First-principles data

zinc-blende SiGe (F-43m), P on Ge's site next to interstitial O, an ordered alloy, charge +1, Cs symmetry, local vibrational mode: the highest of 7, mainly a stretch of Si-O; r2SCAN; change in harmonic vibrational frequency upon ¹⁸O labeling of the ¹⁶O atom of the defect -44.3 cm-1; change in harmonic wavenumber when one silicon-28 atom 1.60 Å from the defect's oxygen is replaced by silicon-30 -7.9 cm-1
4H-silicon carbide (P63mc), vacancy–C defect pair (V_{Si}–C_{Si}), 4H polytype, charge -2, Cs symmetry, local vibrational mode: the 3rd highest of 4 found about its light atoms, mainly a stretch of C-C, in a phonon gap; r2SCAN (remark: its lab check passed, but had no case like this; the ground state's spin is unsure; further local modes may be missing); change in harmonic wavenumber when the defect's carbon-12 atom is replaced by carbon-13 -3.4 cm-1; harmonic isotopic shift Δν relative to ¹²C on ¹³C labeling of a single site 1.69 Å from the C of the defect -12.8 cm-1
alpha-gallium nitride, vacancy–S defect pair (V_{Ga}–S_{N}), charge -1, C1 but nearly Cs symmetry, local vibrational mode: the 2nd highest of 4, in a phonon gap; r2SCAN (remark: its lab check passed, but had no case like this); harmonic isotope shift for ³²S → ³⁴S at the S atom of the defect -5.1 cm-1
bixbyite indium oxide (Ia-3), O–Si defect pair (O_{i}–Si_{In}), charge +2, C1 symmetry, local vibrational mode: the 2nd highest of 5, mainly a stretch of O-Si; r2SCAN (remark: its lab check passed, but had no case like this); Δω_harm (²⁸Si→³⁰Si at defect Si) -4.8 cm-1; Δω_harm (¹⁶O → ¹⁸O at an O site 1.74 Å from the defect Si) -24.5 cm-1
m-zirconia, Si–Ge defect pair (Si_{Zr}–Ge_{Zr}), charge -2, C1 symmetry, local vibrational mode: the 2nd highest of 3; r2SCAN (remark: its lab check passed, but had no case like this; the structure may be metastable in r2SCAN); Δω_harm (²⁸Si→³⁰Si at defect Si) -9.3 cm-1
ferroelectric orthorhombic hafnium oxide, H–Ta defect pair (H_{i}–Ta_{Hf}), charge -3, C1 symmetry, local vibrational mode: the 2nd highest of 3; r2SCAN; H→D isotope shift of the defect's harmonic vibrational frequency -371.5 cm-1; ratio of harmonic wavenumbers before and after replacing the H atom in the defect with deuterium 1.389
hexagonal La2O3 (P-3m1), Si on La's site next to Zr on La's site, charge +2, C1 but nearly Cs symmetry, local vibrational mode: the highest of 4 found about its light atoms, mainly a stretch of O-Si; r2SCAN (remark: its lab check passed, but had no case like this); Δω_harm (²⁸Si→³⁰Si at defect Si) -13.9 cm-1; Δω_harm (¹⁶O → ¹⁸O at an O site 1.64 Å from the defect Si) -19.4 cm-1
beta-silicon nitride, Si–Mg defect pair (Si_{N}–Mg_{Si}), charge -1, C1 symmetry, local vibrational mode: the highest of 6, mostly of atoms other than the defect's Mg; r2SCAN (remark: the structure may be metastable in r2SCAN); isotopic shift in harmonic frequency on replacing ¹⁴N with ¹⁵N at a site 1.94 Å from the defect's Mg -27.5 cm-1
diamond (carbon), C–Sn defect pair (C_{i}–Sn_{C}), charge +1, Cs symmetry, local vibrational mode: the 2nd highest of 4 found about its light atoms; r2SCAN (remark: the defect has a further local mode, which wasn't calculated); change in harmonic wavenumber when the defect's carbon-12 atom is replaced by carbon-13 -32.8 cm-1
alpha-quartz germanium dioxide, H–Y defect pair (H_{i}–Y_{Ge}), charge 0, C1 symmetry, local vibrational mode: the 2nd highest of 4, a bend or wag of H across its bond to O; r2SCAN; Δω_harm (¹⁶O → ¹⁸O at an O site 0.98 Å from the defect H) -4.4 cm-1
2H-tungsten diselenide, H–vacancy defect pair (H_{i}–V_{W}), 2H polytype, at the measured lattice, charge -2, Cs but nearly C2v symmetry, local vibrational mode: the highest of 3; r2SCAN; H→D isotope shift of the defect's harmonic vibrational frequency -360.4 cm-1; ratio of harmonic wavenumbers before and after replacing the H atom in the defect with deuterium 1.410
silicon-I, S–Pt defect pair (S_{Si}–Pt_{Si}), charge -2, C1 symmetry, local vibrational mode: the 2nd highest of 2, mostly of atoms other than the defect's S; r2SCAN (remark: less sure, as it changed much in a smaller cell); harmonic isotope shift for ³²S → ³⁴S at the S atom of the defect -1.4 cm-1
theta-alumina, H–Hf defect pair (H_{i}–Hf_{Al}), charge 0, Cs symmetry, local vibrational mode: the 3rd highest of 3; r2SCAN; H→D isotope shift of the defect's harmonic vibrational frequency -374.7 cm-1; ratio of harmonic wavenumbers before and after replacing the H atom in the defect with deuterium 1.383
2H-molybdenum disulfide (P63/mmc), vacancy–C defect pair (V_{S}–C_{S}), 2H polytype, at the measured lattice, charge -1, Cs but nearly C3v symmetry, local vibrational mode: the 3rd highest of 3; r2SCAN; change in harmonic wavenumber when the defect's carbon-12 atom is replaced by carbon-13 -14.6 cm-1